Crystal & Symmetry & Functional & Interchain binding energy [meV/Å] \\
\hline
SiI2 & Pnma & r²SCAN+rVV10 & 168 \\